Computed values

compound, symmetry, method, Hill-averaged Poisson ratio, polycrystalline longitudinal sound velocity [km/s], polycrystalline transverse sound velocity [km/s], Debye temperature derived from elastic moduli [K]
TlAuScLi, F-43m, GGA-PBEsol, 0.296, 3.708, 1.995, 252.9
In3BN4, P-43m, DFT-LDA, 0.301, 6.488, 3.461, 499.7
PbMgF6, Fm-3m, GGA-PBEsol, 0.300, 5.103, 2.727, 355.0
barium aluminum tantalate (Ba2AlTaO6), Fm-3m, PET-OMat-S (machine-learned potential), 0.267, 6.188, 3.491, 490.9